DFT results

crystal	space group	case	method	result
Cs2AlGaC4O12	P-1	+1% uniaxial strain along [100]	DFT-r2SCAN	maximum first-shell Cs–neighbour separation r_max 3.086 Å; mean transverse strain ε_trans -0.289 %
TiCsSe₂	#15	biaxial ε∥ = -1%, (100) plane	DFT-HSE06	maximum first-shell Cs–neighbour separation r_max 3.972 Å; strain component in the direction normal to (100) 0.880 %